With r²SCAN with HSE06 band edges, we obtain for a N-for-O substitution in tetragonal SrMoO4 (remark: further charges may be stable) a unpaired electrons (charge +3) of 0.00, a unpaired electrons (charge +2) of 1, a unpaired electrons (charge +1) of 0.00, a unpaired electrons (charge 0) of 1 and a unpaired electrons (charge -1) of 0.00.
Calculations on the Ga–Sc complex (Ga_Hf–Sc_Hf) in monoclinic ordered Hf0.5Zr0.5O2 [#7] (an ordered alloy) with PBE0 yield a binding energy (positive if they attract) (Ga_Hf(-1) + Sc_Hf(-1) → Ga_Hf–Sc_Hf(-2)) of -0.12 eV.
With r²SCAN, we obtain for the (100) face of tetragonal La3Si6N11 [#100] (terminated by N over Si) a surface energy of 2.40 J/m².
With r²SCAN+rVV10 with HSE06 band edges, we obtain for Cl on O's site in PdSe2O5 [C2/c] (site 8f at 0.13 0.23 0.13) an emission width at 300 K (hole capture at charge 0) of 0.40 eV.
With HSE, we obtain for the (001) surface of Ba2Mn(PO4)2 [P21/c] (ending in O over Ba and PO2, from the bulk band edges) an electron affinity of -0.04 eV.
With r²SCAN+rVV10 with HSE06 band edges, we obtain for In vacancy in InAsS3 [Pnma] (remark: further charges may be stable) a transition level above valence band (+3/+1) of 0.82 eV, a transition level below conduction band (+3/+1) of 0.84 eV, a transition level above valence band (+1/-1) of 0.86 eV and a transition level below conduction band (+1/-1) of 0.80 eV.
Calculations on a Cd interstitial in monoclinic calcium cadmium oxide Ca9CdO10 [#12] with r²SCAN with HSE06 band edges (remark: further charges may be stable) yield a unpaired electrons (charge +2) of 0.00, a unpaired electrons (charge +1) of 1 and a unpaired electrons (charge 0) of 0.00.
With r²SCAN, we obtain for a missing B atom in h-BN [#194] (remark: v_B(-3) may not be converged; v_B can rearrange into a lower defect) a transition level above valence band (-2/-3) of 4.32 eV.
With r²SCAN+rVV10 with HSE06 band edges, we obtain for a F-for-Se substitution in monoclinic Ba6Te3SeS2 [#12] (in the growth that favours it most) a formation energy with Fermi level in mid gap of -0.13 eV.
Calculations on the (100) face of cubic Cu3(AsF6)F6 [#229] (terminated by F over Cu3AsF8) with r²SCAN (remark: The work function lies outside the usual range, so it may be wrong) yield a work function of 7.77 eV.
Calculations on the N–H complex (N_O–H_i) in hexagonal La2O3 with HSE (remark: the host may rearrange around N_O–H_i(+6); N_O–H_i(+6) may not be converged; shallow levels aren't counted) yield a highest stable charge of 6 e.
Calculations on Ge migration by the interstitial mechanism in BeO [P63mc] (wurtzite, charge 0) with r²SCAN yield a migration barrier (within the (0 0 1) plane) of 0.87 eV and a upper bound on the migration barrier (in all three dimensions) of 1.00 eV.
Calculations on the (001) face of tetragonal lanthanum selenide LaSe2 [#129] (terminated by Se over La) with r²SCAN+rVV10 yield a tensile surface stress averaged over directions of 2.1 N/m.
With r²SCAN, we obtain for the (001) face of tetragonal Cu2Te2O5Cl2 [#81] (terminated by Cu2O2 over 2 Cl) a surface energy of 0.33 J/m².
With r²SCAN with HSE06 band edges, we obtain for a missing S atom in tetragonal Ag2HgSiS4 [#121] (in the growth that favours it most) a formation energy with Fermi level at valence band top (charge +2) of 0.33 eV, a formation energy with Fermi level at valence band top (charge +1) of 1.46 eV and a formation energy with Fermi level at valence band top (charge 0) of 1.50 eV.
With r²SCAN, we obtain for dilute-limit Si incorporation in tetragonal FeNi3 intermetallic [#139] (remark: it replaces Fe) a heat of solution at saturation of 0.75 eV and a change of volume of -1.5 Å³ per solute atom.
Calculations on an O-for-S substitution in monoclinic TlSbP2S6 [#4] (site 2a at 0.33 0.42 0.0, in the growth that favours it most) with r²SCAN+rVV10 with HSE06 band edges (remark: further charges may be stable) yield a formation energy with Fermi level at valence band top (charge +1) of 0.30 eV and a formation energy with Fermi level at valence band top (charge 0) of 0.43 eV.
With r²SCAN+rVV10 with HSE06 band edges, we obtain for a Pr-for-Na substitution in antifluorite Na2Se (remark: further charges may be stable; 4f levels left out) a transition level above valence band (+2/+1) of 2.10 eV and a transition level below conduction band (+2/+1) of 0.94 eV.
Calculations on the (10-10) face of hexagonal diamond Si (terminated by Si over Si) with r²SCAN yield an outer atoms move out from slab middle (Si) of -0.19 Å.
With r²SCAN with HSE06 band edges, we obtain for a missing Be atom in tetragonal lithium beryllium phosphide LiBeP [#129] (in the growth that favours it most) a formation energy with Fermi level in mid gap of 0.62 eV.
With r²SCAN+rVV10, we obtain for the (110) surface of stannite Cu2HgSiTe4 [I-42m] (ending in Te over 2 Cu and, on the other side, ending in HgSiTe2 over Te) a mean surface energy of 0.57 J/m² and a mean tensile surface stress averaged over directions of 0.6 N/m.
Calculations on the N–H complex (N_O–H_i) in cubic Y2O3 [#206] with HSE (remark: shallow levels aren't counted) yield a lowest stable charge of -2 e.
Calculations on a Zr-for-Y substitution in zircon-type YVO4 with HSE (remark: further charges may be stable) yield an emission width at 300 K (hole capture at charge 0) of 0.75 eV.
Calculations on a neutral missing F atom in tetragonal Sr2Ti2Sb2OF2 [#139] (F-rich) with r²SCAN yield a formation energy of 6.37 eV.
Calculations on a Cl-for-O substitution in monoclinic Ca2Ge3O8 [#12] (site 4i at 0.39 0 0.54) with r²SCAN with HSE06 band edges yield a unpaired electrons (charge +1) of 0.00, a unpaired electrons (charge 0) of 1 and a unpaired electrons (charge -1) of 0.00.
With r²SCAN+rVV10, we obtain for the (001) face of příbramite (CuSbSe2) (terminated by CuSe over Se) a tensile surface stress averaged over directions of -0.9 N/m.
Calculations on the (10-1) face of alpha-LaB3O6 (terminated by 2 O over B) with r²SCAN yield a filled surface states above valence top of 0.35 eV, an empty surface states below conduction bottom of 0.27 eV and a tensile surface stress averaged over directions of 1.7 N/m.
With r²SCAN, we obtain for a self-trapped electron in Cu2In2TeS3 [C2] (remark: no self-trapped carrier was found) a trapping energy of 0.00 eV.
With r²SCAN, we obtain for the (101) surface of MnFe2Ge2 [Pmma] (ending in Ge over Fe) a work function of 4.47 eV.
With HSE, we obtain for Mg on Al's site in GaAl3O6 [R-3] (site 6c at 0 0 0.43) (remark: further charges may be stable) a transition level above valence band (0/-1) of 0.81 eV and a transition level below conduction band (0/-1) of 6.08 eV.
Calculations on the (100) face of tetragonal thorium silicide Th3Si2 [#127] (terminated by Th over Si) with r²SCAN yield a surface energy of 1.52 J/m².
Calculations on the (10-10) face of trigonal barium zinc oxide BaZnO2 [#152] (terminated by O over BaZn, from the bulk band edges) with r²SCAN yield an electron affinity of 1.64 eV.